Crystal	Symmetry	Case	Theory	Remark	Result
Pt(MeCp)Me3 adsorbed on amorphous InGaZnO4 with 6.9 OH per nm²	-	not dissociated, surface concentration 0.86E14 cm-2	r2SCAN+rVV10	partly dissociated, with a bond stretched by over 18%; one small patch, and a learned potential made the glass; the surface is metastable, as it has a lower form; a bond of the surface opens	shortest Pt_ads–O_surf bond distance 2.23 Å; shortest C_ads–Zn_surf bond distance 2.23 Å; largest change in platinum-carbon bond length on adsorption 1.534 Å; maximum adsorption-induced C–C bond length change -0.050 Å
monoclinic ZrO₂	No. 14	complex of a Mg substitutional on Zr and a F substitutional on O (MgZr–FO), charge 0, spin 1/2, on the O site with 3 Zr at a mean 2.09 Å, about C1 symmetry, nucleus: O with 3 Zr at 2.03 to 2.18 Å, 2.91 Å from the atom with the most spin	DD-PBE0 on HSE06 geometries	this charge is never the stable one	¹⁷O isotropic hyperfine coupling constant -3.97 MHz; ¹⁷O anisotropic HFCC A_aniso (A∥ = A_iso + 2A_aniso) -5.05 MHz; ¹⁷O quadrupolar coupling constant CQ -0.93 MHz; integrated spin magnetization in the atom's Voronoi volume 0.028 electrons
monoclinic HfO₂	-	complex of a vacancy on the O sublattice and a Si substitutional on Hf (VO–SiHf), O site with Hf coordination number 3 and average bond distance 2.08 Å, supercell moment 1 μB for charge +1, 0 μB for charge 0, metastable atomic arrangement for charge +1	DD-r2SCAN	one charge is never the lowest (negative U); such values missed their lab check	reorganization energy in charge state +1, from the optimized geometry of charge state 0 1.53 eV; S (q = +1, from the q = 0 geometry) 46; effective mode energy in charge state +1, one-dimensional +1/0 configuration coordinate 29 meV; reorganization energy in charge state 0, from the optimized geometry of charge state +1 1.53 eV; S (q = 0, from the q = +1 geometry) 40; effective mode energy in charge state 0, one-dimensional +1/0 configuration coordinate 34 meV
Sb₂Te₃	-	primary Sb recoil, tetradymite structure, PKA bonded to 6 Te, 140-atom supercell at 0 K, r2SCAN+rVV10 lattice, recoil along [-0.84 1 -0.16 -0.28], 14° from the nearest bond direction, impact parameter 0.8 Å with the Te atom 3.1 Å ahead, single trajectory at 10.9 eV recoil energy	r2SCAN molecular dynamics	-	excess potential energy over the defect-free crystal at t = 863.25 fs 3.78 eV
BN	No. 194	layered hexagonal structure, (101̄0)[1̄21̄0] shear, other stresses relaxed	r2SCAN+rVV10	past the first instability in r2SCAN+rVV10	elastic strain energy per atom at a shear strain of 24.5% 562.4 meV/atom; elastic strain energy per atom at a shear strain of 28% 717.7 meV/atom; elastic strain energy per atom at a shear strain of 31.5% 883.0 meV/atom; elastic strain energy per atom at a shear strain of 35% 1055.0 meV/atom; elastic strain energy per atom at a shear strain of 38.5% 1227.5 meV/atom; elastic strain energy per atom at a shear strain of 42% 1398.2 meV/atom
Ca-substituted wurtzite ZnS (41.7% cation-site substitution)	-	σ = 0, monodomain, single SQS configuration, Zn₂₈Ca₂₀S₄₈	r²SCAN	not checked against measurements	effective d33,f of a film clamped by its substrate, along c 19.75 pm/V
reactant complex of the gas-phase ligand exchange Mo((CH3)3CN)2Cl2 + Al(CH3)3 → Mo((CH3)3CN)2(CH3)Cl + Al(CH3)2Cl	-	total electron spin 0	ωB97X-D3(BJ)	-	relative entropy at 298 K and 1 bar (vs. separated reactants) -216.7 J/(mol K); additional inter-reactant Mo–H bond distance 2.35 Å; Mo–H Mayer BO (additional inter-reactant bond) 0.13; additional inter-reactant N–Al bond distance 1.99 Å; N–Al Mayer BO (additional inter-reactant bond) 0.47; Σq_Hirshfeld (atoms of reactant 1) 0.16 e
MoN	No. 62	Sc substitutional on Mo (ScMo), rich limits from the elemental reference phases or the onset of spontaneous vacancy formation, neglecting secondary compound phases	PBEsol on r2SCAN geometries	not checked against measurements; the perfect host can distort, which makes this less sure	dissolution energy of Sc from bulk Sc (Mo-rich) -2.49 eV; dissolution energy of Sc from bulk Sc (N-rich) -3.56 eV
A1 (fcc) Ir as an ideal crystal	-	pulled normal to (331) at 0 K with the lateral lattice held and no shear, in its smallest cell, which allows no slip	GGA-PBEsol	not checked against measurements	maximum normal stress in a first-principles tensile test 50.1 GPa
two-step thermal ALD cycle for Ru on Ru(101̄1) (Ru(cymene)(chd) followed by NH₃)	-	doses: 10 Pa for 2 s then 100 Pa for 10 s, with 5 s purges, chd: 1,3-cyclohexadiene, cymene: p-cymene	a mean-field microkinetic model on optB88-vdW//rev-vdW-DF2 (worse than guessing on published processes)	this model missed its lab check; the model has no sink for the precursor's carbon, so any that stays limits growth; self-limited growth	net growth per cycle of ruthenium at a deposition temperature of 400 °C 0.22 atoms/nm²
amorphous Ga-Zn mixed oxide with a molar Ga-to-Zn ratio of 1:1	-	Zn atom (bonded to 4 O; 3.72 Å from the defect) at an O vacancy holding two H (charge 0; as two H on metals; the missing O was bonded to 2 Ga and 1 Zn; nearest metals Ga at 1.8 Å, Ga at 2.1 Å, Zn at 2.1 Å, Ga at 3.5 Å and Zn at 3.7 Å)	r²SCAN	such values missed their lab check; a learned potential made the glass	QCC C_Q for Zn-67 25.9 MHz; quadrupolar asymmetry parameter ηQ 0.59
gas-phase abstraction reaction between Ru(CH2CHCHCH2)(PhEt) and O yielding Ru(cyclo[C(CHCH₃)CHCHCHCHCH])(CH₂CHCHCH₂) plus OH	-	PhEt: ethylbenzene	ωB97X-D3(BJ)	-	reaction entropy ΔSr (298 K, 1 bar) 28.7 J/(mol K); ΔZPE of reaction -14.9 kJ/mol
bilayer of GaSe-type Ga2SSe (S-Ga-Ga-Se from the bottom) on GaSe in AbbA CaaC stacking	-	stacking order: bottom → top, anions: uppercase, in-plane lattices: strained to match	rev-vdW-DF2	not checked against measurements	theoretical Eg 1.39 eV
V_Si with 2 H atoms added, near the interface of Si₄O₅N₂ on Si(001)	-	Si side of interface 1, d = 1.0 Å	HISS	one site in one model; one charge is only metastable; the same calculation in HSE06 missed its lab check	E(+2/+1) − EV, with EV of Si -0.08 eV; E(-1/-2) − EV, with EV of Si 1.88 eV
gaseous IF	-	name: iodine monofluoride	G0W0@ωB97X-D3(BJ)//ωB97X-D3(BJ)	not checked against measurements	binding energy of occupied level 4, counted from the highest, with levels of like energy grouped 22.6 eV; binding energy of occupied level 5, counted from the highest, with levels of like energy grouped 36.6 eV
Ta on Hf's site near the interface of monoclinic HfO2(001) on amorphous SiO2	-	1.0 Å into the monoclinic HfO2 from interface 2, at a site bonded to 7 O	TASK	one site in one model; shallow levels aren't counted	equilibrium defect charge state for EF at the monoclinic HfO₂ VBM 1 e; stable charge state for a Fermi level at the conduction band bottom of monoclinic HfO₂ -1 e